Ti5CuNi2 in I4/mmm; r²SCAN+rVV10 (remark: doubtful: the cell and its end members may not have kept one structure); mixing energy relative to Ti5Ni3 and Ti5Cu3 in the Im-3m structure: 4.993 meV per atom